When an N vacancy with added F near the interface of pseudomorphic Al0.25Ga0.75N on GaN(0001) (1.6 Å into the Al0.25Ga0.75N from interface 2, the N face, (000-1), of GaN against Al0.25Ga0.75N) is calculated with HSE06 (remark: one site in one model; this method missed its lab check), the isotropic HFCC (69Ga) of the atom with the largest spin population, charge state +1 is 1215.9 MHz.
We ran HSE06 on a near-interface interstitial H atom in the Al2O3-on-Al0.25Ga0.75N(0001) stack (Al2O3 on N-face Al0.25Ga0.75N(000-1), interface 2, 0.9 Å deep in the Al0.25Ga0.75N, 1 N neighbours for q = +1, 2 Al for q = -1) (remark: one site in one model; the H stays a proton, with its electrons on the stack's own atoms; this method missed its lab check) and found that its isotropic HFCC (69Ga) of the atom with the largest spin population, charge state 0 is 2090.2 MHz.
When interstitial gallium near the interface between amorphous Al2O3 and the underlying amorphous InGaZn4O7 (d = 1.0 Å into a-InGaZn4O7 (interface 1), coordination 5 O for charge +3 and 3 O + 1 Zn for charge +1) is calculated with HSE06 (remark: one site in one model; the defect moves or rebonds away from this site; this method missed its lab check), the isotropic HFCC (69Ga) of the atom with the largest spin population, charge state +2 is 3583.6 MHz.
When O on N's site with added H near the interface of Al2SiO5 on GaN(0001) (4.1 Å deep in GaN, interface 1, Ga-face (0001) GaN/Al2SiO5) is calculated with HSE06 (remark: one site in one model; this method missed its lab check), the isotropic HFCC (69Ga) of the atom with the largest spin population, charge state +1 is 2968.5 MHz.
We ran HSE06 on a near-interface V_N in a pseudomorphic Al0.5Ga0.5N/GaN(0001) heterostructure (4.2 Å deep in GaN from interface 1, the Ga-polar (0001) face of GaN in contact with Al0.5Ga0.5N, 4-fold Ga coordinated) (remark: one site in one model; this method missed its lab check) and found that its isotropic HFCC (69Ga) of the atom with the largest spin population, charge state 0 is 802.3 MHz.
When defect complex of C_O and H near the interface of amorphous Al2O3 on amorphous InGa3Zn2O8 (1.8 Å into the a-InGa3Zn2O8 from interface 1) is calculated with HSE06 (remark: one site in one model; the passivant doesn't stay bonded at the defect; its depth differs with its charge; this method missed its lab check), the isotropic HFCC (69Ga) of the atom with the largest spin population, charge state +4 is 3357.5 MHz.
When an O vacancy with added Cl near the interface of amorphous SiO2 on β-Ga2O3(-201) (1.0 Å into the β-Ga2O3 from interface 1) is calculated with HSE06 (remark: one site in one model; this method missed its lab check), the isotropic HFCC (69Ga) of the atom with the largest spin population, charge state 0 is 5963.7 MHz.